compound & case & theory & remark & smallest pseudocubic lattice constant [Å] & pseudocubic lattice parameter bpc, with apc ≤ bpc ≤ cpc [Å] & longest pseudocubic lattice parameter [Å] \\
\hline
tetragonal (P42/nmc) phase of HfO2 doped with Ca on 3.12% of cation sites, with 1.56% of the O sites vacant for charge compensation & epitaxially strained to the (111) plane of the polar phase at +3% biaxial strain, in its own lowest-energy orientation, single Hf31CaO63 SQS & DFT-PBEsol & not checked against measurements; the tetragonal cell is distorted, and is tetragonal only on average & 5.096 & 5.134 & 5.188 \\